## NbScP2Br2 (space group Pm)
PET-OMAD-S+D3(BJ) (machine-learned potential) results
volume per atom: 21.5 Å3/atom

## PbSeO3 (space group P21/m), (001) slab, 12.8 Å thick film
PBE results
surface energy per unit area: 0.10 J/m2

## AlF3 (space group Pm-3m), Zn substituting for Al (Zn_Al), with 11.1% zinc
PBEsol results
net spin magnetization integrated over the cell: 1 μB
maximum local spin moment: 0.188 μB

## YOI (space group P4/nmm), atomically thin sheet, 3L
PBEsol results
ionization energy: 6.28 eV

## MoWSe3Te (space group P3m1), neutral vacancy on the W sublattice (V_W) (next to 6 Se), supercell of 36 atoms
PBE+D3(BJ) results
computed HOMO-LUMO energy gap ΔEHL: 0.000 eV

## ZnHgSeTe (space group P3m1)
PBEsol results
formation enthalpy: -0.29 eV atom⁻¹

## Ga4ZnCdO8 (space group F-43m), neutral vacancy on the O sublattice (V_O) (next to 1 Cd and 3 Ga), supercell of 28 atoms
PBE0@PBE results
computed largest gap near EF: 2.454 eV
computed HOMO-LUMO energy gap ΔEHL: 2.454 eV

## alpha-Si3N4 (space group P31c)
PBE results
remark: doubtful: it includes the strain energy of another functional's geometry
formation enthalpy: -1.00 eV atom⁻¹
experimental value: formation enthalpy -828.9 kJ/mol (α)

## InAlS3 (space group R3c)
PBE results
effective mass of electrons: 0.14 m₀

## NaCl-type KI, neutral interstitial O (O_i), in the potassium-rich limit, using a cell of 32 atoms
SevenNet-0 (machine-learned potential) results
defect formation enthalpy ΔHf: 0.19 eV

## Cd4Te3Se (space group P-43m)
PET-MAD-S 1.6 (machine-learned potential) results
polycrystalline shear modulus in the Voigt-Reuss-Hill approximation: 13.55 GPa
modulus of elasticity (Hill average): 36.50 GPa
frequency of the highest optical mode at Γ in the computed cell: 156.7 cm-1
mixing enthalpy with respect to F-43m CdTe and F-43m CdSe: 9.259 meV per atom
isotropic Poisson ratio (VRH): 0.346
longitudinal sound velocity vl (polycrystalline): 3.202 km/s

## Ge3SSeTe (space group Cm), (010) slab, 8.0 Å thick film
PBE results
remark: doubtful
separation of the closest pair of atoms: 2.365 Å

## ordered Ni2Ge0.5Si0.5, (010) surface slab, ca. 10 Å thick, in the ordered crystal's own setting, outermost Ge sites occupied by Pt
PBE results
electronic DOS in a window of about ±0.2 eV centered on the Fermi energy: 0.733 states/eV per atom

## olivine-type MnLiAsO4
PBE results
remark: not the ground state
a: 10.84 Å
lattice parameter b: 6.218 Å
c-axis lattice parameter: 4.974 Å
theoretical density: 3.979 g/cm3
average distance from Mn to its 6 nearest neighbors: 2.220 Å

## Sn3S2TeSe3, atomically thin sheet
HSE06 results
computed VBM–CBM gap: 1.20 eV

## TiZrHfGeO8 (space group I-4)
SevenNet-l3i5 (machine-learned potential) results
polycrystalline shear modulus in the Voigt-Reuss-Hill approximation: 40.80 GPa
modulus of elasticity (Hill average): 114.8 GPa
elastic stiffness c11: 355.5 GPa
elastic stiffness c12: 181.9 GPa
elastic stiffness c13: 130.3 GPa
elastic stiffness c33: 276.6 GPa

## alpha′-CoFe, (110) slab, 9.9 Å thick film
PBEsol results
surface energy per unit area: 2.62 J/m2

## TaZr3Si2Ge2 (space group Fmmm)
PET-OMAD-S (machine-learned potential) results
volume per atom: 17.5 Å3/atom

## YScIn2N4 (space group R-3m), Ga substituting for Sc, 1 in 4
r2SCAN results
a: 3.326 Å
c-axis lattice parameter: 31.80 Å
doped-site bond distance d_avg, averaged over the 6 nearest neighbours: 2.245 Å
per-atom volume change ΔV/V0: -0.729 %

## ordered Ge0.25Si0.75 (space group R-3), neutral vacancy on the Ge sublattice (V_Ge), in the germanium-rich limit, using a cell of 32 atoms
PET-OMat-S (machine-learned potential) results
defect formation enthalpy ΔHf: 1.77 eV

## Ge2Si (space group I4/mmm)
rev-vdW-DF2 results
volume per atom: 18.6 Å3/atom

## ZrO2, (010) surface slab, thickness ~10 Å, S replacing the outermost O atoms
r2SCAN results
conduction band minimum below the vacuum level: 4.68 eV

## NiCoFe2 (space group P4/mmm)
MACE-MPA-0 (machine-learned potential) results
polycrystalline shear modulus in the Voigt-Reuss-Hill approximation: 59.95 GPa
modulus of elasticity (Hill average): 162.0 GPa
elastic stiffness c11: 208.2 GPa
elastic stiffness c12: 182.8 GPa
elastic stiffness c13: 162.3 GPa
elastic stiffness c33: 205.1 GPa

## ordered W0.5Mo0.5Te2 (space group C2/m), atomically thin sheet, 3L
HSE06@PBE results
conduction band minimum below the vacuum level: 3.51 eV